Computed values

* amorphous oxide with a metal composition of In:Ga:Zn = 2:3:1, O atom (bonded to 2 In, 1 Ga and 1 Zn; to 1 In, 1 Ga and 1 Zn without the defect; 3.01 Å from the defect) at an O vacancy holding one H (charge -1; as H on metal; the missing O was bonded to 1 In, 1 Ga and 2 Zn; nearest metals Zn at 1.8 Å, Zn at 1.9 Å, Ga at 2.1 Å, In at 2.4 Å and In at 3.4 Å): LAK on r2SCAN geometries (remark: such values missed their lab check; a learned potential made the glass; metals trap two of the electrons, and in HSE06 such forms are almost never as stable as charge +1; the sign means little, as η is near 1) quadrupole coupling C_Q of ¹⁷O 3.32 MHz
* amorphous oxide with a metal composition of In:Ga:Zn = 2:1:1, O atom (bonded to 2 In and 2 Ga; 3.64 Å from the defect) at an O vacancy holding one H (charge -1; as H on metal; the missing O was bonded to 2 In and 1 Ga; nearest metals In at 2.0 Å, In at 2.1 Å, Ga at 2.1 Å, Zn at 2.7 Å and Zn at 3.2 Å): LAK on r2SCAN geometries (remark: such values missed their lab check; a learned potential made the glass; it may ionize in a larger cell; metals trap two of the electrons, and in HSE06 such forms are almost never as stable as charge +1) quadrupole coupling C_Q of ¹⁷O -2.71 MHz
* amorphous oxide with a metal composition of In:Ga:Zn = 3:2:1, O atom (bonded to 2 In and 1 Ga; 3.06 Å from the defect) at an O vacancy (charge 0; the missing O was bonded to 4 In; nearest metals In at 1.7 Å, In at 2.1 Å, In at 2.1 Å, In at 2.3 Å and Ga at 3.3 Å): HSE06 on r2SCAN geometries (remark: such values missed their lab check; a learned potential made the glass) quadrupole coupling C_Q of ¹⁷O 5.14 MHz
* amorphous oxide with a metal composition of In:Ga:Zn = 1:3:2, O atom (bonded to 1 In, 2 Ga and 1 Zn at 1.86 to 2.45 Å), pristine structure from quench run 8: LAK on r2SCAN geometries (remark: such values missed their lab check; a learned potential made the glass; the sign means little, as η is near 1) quadrupole coupling C_Q of ¹⁷O 1.89 MHz
* indium gallium oxide (amorphous, 1 In per 2 Ga), O atom (bonded to 2 In and 1 Ga; 3.69 Å from the defect) at interstitial H (charge -1; as a hydroxyl; nearest metals Ga at 2.3 Å, Ga at 2.5 Å, Ga at 2.5 Å, Ga at 2.6 Å and In at 3.0 Å): DFT (r2SCAN) (remark: such values missed their lab check; a learned potential made the glass; metals trap two of the electrons, and in HSE06 such forms are almost never as stable as charge +1; includes a lasting rearrangement of the glass) quadrupole coupling C_Q of ¹⁷O 5.13 MHz, field-gradient asymmetry η 0.25
* gallium zinc oxide (amorphous, 5 Ga per 1 Zn), O atom (bonded to 3 Ga; 2.92 Å from the defect) at an O vacancy holding one H (charge +1; as H on metal; the missing O was bonded to 2 Ga and 1 Zn; nearest metals Ga at 1.6 Å, Zn at 2.3 Å, Ga at 2.8 Å, Ga at 2.8 Å and Ga at 3.2 Å): DFT (r2SCAN) (remark: such values missed their lab check; a learned potential made the glass) quadrupole coupling C_Q of ¹⁷O 5.81 MHz, field-gradient asymmetry η 0.50
* amorphous In-Zn oxide (In:Zn = 1:5), O atom (bonded to 3 In and 1 Zn; 3.78 Å from the defect) at interstitial H (charge +1; as a hydroxyl; nearest metals Zn at 2.4 Å, Zn at 2.5 Å, Zn at 2.5 Å, Zn at 2.6 Å and Zn at 2.6 Å): LAK on r2SCAN geometries (remark: such values missed their lab check; a learned potential made the glass; includes a lasting rearrangement of the glass; the sign means little, as η is near 1) quadrupole coupling C_Q of ¹⁷O -2.43 MHz
* indium zinc oxide (amorphous, 2 In per 1 Zn), O atom (bonded to 3 In and 1 Zn at 1.93 to 2.30 Å), pristine structure from quench run 8: LAK on r2SCAN geometries (remark: such values missed their lab check; a learned potential made the glass) quadrupole coupling C_Q of ¹⁷O -1.52 MHz
* amorphous Ga2O3 (a-Ga2O3), O atom (bonded to 4 Ga; to 3 Ga without the defect; 3.77 Å from the defect) at interstitial H (charge -1; as H on metal; nearest metals Ga at 1.6 Å, Ga at 1.8 Å, Ga at 2.8 Å, Ga at 2.9 Å and Ga at 3.0 Å): LAK on r2SCAN geometries (remark: such values missed their lab check; a learned potential made the glass; usually not the lowest form at this charge) quadrupole coupling C_Q of ¹⁷O -1.61 MHz
* amorphous oxide with a metal composition of In:Ga:Zn = 2:1:3, O atom (bonded to 4 In and 1 Zn; to 3 In and 1 Zn without the defect; 3.55 Å from the defect) at an O vacancy (charge +2; the missing O was bonded to 2 In and 2 Zn; nearest metals In at 2.3 Å, In at 2.6 Å, Zn at 2.7 Å, Zn at 3.0 Å and Zn at 3.1 Å): LAK on r2SCAN geometries (remark: such values missed their lab check; a learned potential made the glass) quadrupole coupling C_Q of ¹⁷O 1.60 MHz
* gallium zinc oxide (amorphous, 2 Ga per 1 Zn), O atom (bonded to 2 Ga and 1 Zn; 3.19 Å from the defect) at an O vacancy (charge +2; the missing O was bonded to 2 Ga and 2 Zn; nearest metals Ga at 2.1 Å, Ga at 2.3 Å, Zn at 2.4 Å, Zn at 2.7 Å and Ga at 3.6 Å): HSE06 on r2SCAN geometries (remark: such values missed their lab check; a learned potential made the glass) quadrupole coupling C_Q of ¹⁷O 3.79 MHz
* amorphous In-Ga oxide (In:Ga = 2:1), O atom (neighbours Ga at 1.93 Å (which has 5 O), In at 2.13 Å (5 O), In at 2.14 Å (5 O); 2.8 Å from the defect) at an O vacancy (charge 0; the missing O was bonded to 2 In and 1 Ga; nearest metals Ga at 1.7 Å, In at 1.9 Å, In at 2.4 Å, In at 3.0 Å and Ga at 3.1 Å): HSE06 on r2SCAN geometries (remark: such values missed their lab check; a learned potential made the glass) quadrupole coupling C_Q of ¹⁷O 4.43 MHz, field-gradient asymmetry η 0.26
* amorphous In-Zn oxide (In:Zn = 1:1), O atom (bonded to 3 In and 2 Zn; 3.33 Å from the defect) at an O vacancy holding two H (charge 0; as two H on metals; the missing O was bonded to 3 In; nearest metals In at 1.9 Å, In at 2.3 Å, In at 2.4 Å, Zn at 3.2 Å and Zn at 3.3 Å): HSE06 on r2SCAN geometries (remark: such values missed their lab check; a learned potential made the glass; includes a lasting rearrangement of the glass; the sign means little, as η is near 1) quadrupole coupling C_Q of ¹⁷O 0.81 MHz
* amorphous In-Ga-Zn oxide (In:Ga:Zn = 1:2:1), O atom (bonded to 1 In and 2 Ga at 1.82 to 2.10 Å) (the 3rd highest in coupling of 3 such), defect-free, quenched sample 5: r2SCAN with semicore states (remark: such values missed their lab check; a learned potential made the glass) quadrupole coupling C_Q of ¹⁷O 3.91 MHz
* amorphous In-Zn oxide (In:Zn = 1:3), O atom (bonded to 1 In and 3 Zn; 2.91 Å from the defect) at an O vacancy with one H 2.5 Å away (charge -1; as H on metal; the missing O was bonded to 1 In and 3 Zn; the metals nearest to the vacant site are Zn at 1.5 Å, Zn at 1.7 Å, In at 2.1 Å, Zn at 2.1 Å and Zn at 3.1 Å): DFT (r2SCAN) (remark: such values missed their lab check; a learned potential made the glass; it may ionize in a larger cell; metals trap two of the electrons, and in HSE06 such forms are almost never as stable as charge +1) quadrupole coupling C_Q of ¹⁷O 3.92 MHz, field-gradient asymmetry η 0.25
* amorphous oxide with a metal composition of In:Ga:Zn = 3:1:1, O atom (bonded to 3 In and 1 Zn; 2.99 Å from the defect) at interstitial H (charge -1; as a hydroxyl; nearest metals Zn at 2.4 Å, Zn at 2.7 Å, In at 2.7 Å, In at 2.9 Å and In at 2.9 Å): DFT (r2SCAN) (remark: such values missed their lab check; a learned potential made the glass; metals trap two of the electrons, and in HSE06 such forms are almost never as stable as charge +1; includes a lasting rearrangement of the glass) quadrupole coupling C_Q of ¹⁷O 2.39 MHz, field-gradient asymmetry η 0.85
* indium gallium oxide (amorphous, 1 In per 5 Ga), O atom (bonded to 3 Ga; 3.58 Å from the defect) at an O vacancy (charge +2; the missing O was bonded to 1 In and 2 Ga; nearest metals In at 2.3 Å, Ga at 2.5 Å, Ga at 2.9 Å, Ga at 3.1 Å and Ga at 3.3 Å): HSE06 on r2SCAN geometries (remark: such values missed their lab check; a learned potential made the glass; includes a lasting rearrangement of the glass) quadrupole coupling C_Q of ¹⁷O 5.79 MHz
* amorphous oxide with a metal composition of In:Ga:Zn = 1:4:1, O atom (bonded to 2 Ga and 1 Zn; 2.76 Å from the defect) at interstitial H (charge -1; as a hydroxyl; nearest metals Ga at 2.5 Å, Zn at 2.5 Å, Ga at 2.5 Å, Ga at 2.5 Å and Ga at 2.7 Å): DFT (r2SCAN) (remark: such values missed their lab check; a learned potential made the glass; metals trap two of the electrons, and in HSE06 such forms are almost never as stable as charge +1; includes a lasting rearrangement of the glass) quadrupole coupling C_Q of ¹⁷O 4.66 MHz, field-gradient asymmetry η 0.40
* amorphous InGaZnO4 (cooled at 3 K/ps), O atom (bonded to 2 In and 2 Ga; 3.56 Å from the defect) at an O vacancy (charge +2; the missing O was bonded to 1 In, 1 Ga and 1 Zn; nearest metals In at 2.1 Å, Ga at 2.4 Å, Zn at 2.7 Å, Ga at 3.6 Å and Ga at 3.7 Å): DFT (r2SCAN) (remark: such values missed their lab check; a learned potential made the glass; includes a lasting rearrangement of the glass) quadrupole coupling C_Q of ¹⁷O -2.90 MHz, field-gradient asymmetry η 0.53
* indium gallium oxide (amorphous, 1 In per 1 Ga), O atom (bonded to 2 In and 1 Ga; 2.74 Å from the defect) at an O vacancy (charge +2; the missing O was bonded to 1 In and 2 Ga; nearest metals Ga at 1.8 Å, Ga at 2.3 Å, In at 2.5 Å, In at 3.1 Å and In at 3.4 Å): LAK on r2SCAN geometries (remark: such values missed their lab check; a learned potential made the glass) quadrupole coupling C_Q of ¹⁷O 4.56 MHz
* amorphous In-Ga-Zn oxide (In:Ga:Zn = 5:1:6), O atom (neighbours Zn at 1.98 Å (which has 4 O), Zn at 1.98 Å (4 O), Zn at 2.07 Å (4 O), In at 2.17 Å (5 O); 2.45 Å from the defect) at an O vacancy holding one H (charge +1; as H on metal; the missing O was bonded to 2 In and 2 Zn; nearest metals In at 1.8 Å, In at 2.1 Å, Zn at 2.4 Å, Zn at 2.7 Å and Zn at 2.9 Å): HSE06 on r2SCAN geometries (remark: such values missed their lab check; a learned potential made the glass; includes a lasting rearrangement of the glass) quadrupole coupling C_Q of ¹⁷O 2.55 MHz, field-gradient asymmetry η 0.50
* amorphous oxide with a metal composition of In:Ga:Zn = 1:3:6, O atom (bonded to 2 Ga and 1 Zn; 3.04 Å from the defect) at an O vacancy (charge 0; the missing O was bonded to 1 Ga and 3 Zn; nearest metals Ga at 1.6 Å, Zn at 1.6 Å, Zn at 2.1 Å, Zn at 2.4 Å and Ga at 3.4 Å): HSE06 on r2SCAN geometries (remark: such values missed their lab check; a learned potential made the glass) quadrupole coupling C_Q of ¹⁷O 5.41 MHz
* amorphous In2O3 (a-In2O3), O atom (bonded to 3 In; 3.96 Å from the defect) at interstitial H (charge +1; as a hydroxyl; nearest metals In at 2.6 Å, In at 2.6 Å, In at 2.6 Å, In at 2.7 Å and In at 2.8 Å): HSE06 on r2SCAN geometries (remark: such values missed their lab check; a learned potential made the glass) quadrupole coupling C_Q of ¹⁷O 5.54 MHz
* amorphous In-Ga-Zn oxide (In:Ga:Zn = 4:1:1), O atom (bonded to 3 In and 1 Ga at 1.95 to 2.20 Å), defect-free, quenched sample 5: r2SCAN with semicore states (remark: such values missed their lab check; a learned potential made the glass) quadrupole coupling C_Q of ¹⁷O 2.87 MHz
* gallium zinc oxide (amorphous, 1 Ga per 5 Zn), O atom (bonded to 1 Ga and 3 Zn; 2.82 Å from the defect) at interstitial H (charge -1; as H on metal; nearest metals Zn at 1.6 Å, Zn at 1.7 Å, Zn at 2.7 Å, Zn at 2.9 Å and Zn at 3.0 Å): LAK on r2SCAN geometries (remark: such values missed their lab check; a learned potential made the glass; usually not the lowest form at this charge; includes a lasting rearrangement of the glass) quadrupole coupling C_Q of ¹⁷O -2.65 MHz
* amorphous Ga-Zn oxide (Ga:Zn = 1:1), O atom (bonded to 2 Ga and 1 Zn; 3.25 Å from the defect) at interstitial H (charge -1; as a hydroxyl; nearest metals Zn at 2.2 Å, Zn at 2.3 Å, Zn at 2.4 Å, Zn at 2.5 Å and Zn at 2.8 Å): HSE06 on r2SCAN geometries (remark: such values missed their lab check; a learned potential made the glass; metals trap two of the electrons; includes a lasting rearrangement of the glass) quadrupole coupling C_Q of ¹⁷O 6.09 MHz
* indium gallium oxide (amorphous, 3 In per 1 Ga), O atom (bonded to 3 In at 2.05 to 2.12 Å), pristine structure from quench run 8: r2SCAN with semicore states (remark: such values missed their lab check; a learned potential made the glass) quadrupole coupling C_Q of ¹⁷O 5.40 MHz
* amorphous In-Ga-Zn oxide (In:Ga:Zn = 4:2:3), O atom (bonded to 1 In and 4 Zn; to 1 In and 3 Zn without the defect; 2.89 Å from the defect) at interstitial H (charge -1; as H on metal; nearest metals Zn at 1.6 Å, In at 2.0 Å, Zn at 2.7 Å, Zn at 2.8 Å and Zn at 3.1 Å): DFT (r2SCAN) (remark: such values missed their lab check; a learned potential made the glass; usually not the lowest form at this charge; includes a lasting rearrangement of the glass) quadrupole coupling C_Q of ¹⁷O 1.00 MHz, field-gradient asymmetry η 0.89
* gallium zinc oxide (amorphous, 1 Ga per 2 Zn), O atom (bonded to 1 Ga and 2 Zn; 2.89 Å from the defect) at an O vacancy holding two H (charge +2; as one H on metal and a hydroxyl; the missing O was bonded to 1 Ga and 3 Zn; nearest metals Zn at 1.7 Å, Zn at 2.0 Å, Zn at 2.9 Å, Ga at 3.0 Å and Zn at 3.1 Å): DFT (r2SCAN) (remark: such values missed their lab check; a learned potential made the glass; includes a lasting rearrangement of the glass) quadrupole coupling C_Q of ¹⁷O 5.32 MHz, field-gradient asymmetry η 0.22
* amorphous In-Ga-Zn oxide (In:Ga:Zn = 10:1:1), O atom (bonded to 3 In at 2.14 to 2.26 Å), defect-free, quenched sample 5: r2SCAN with semicore states (remark: such values missed their lab check; a learned potential made the glass) quadrupole coupling C_Q of ¹⁷O 3.52 MHz